Computed values

[r2SCAN] the Σ19 (532)[-111] symmetric tilt grain boundary in fcc Cu: nearest-neighbor Cu-Cu distance (shortest) = 2.31 Å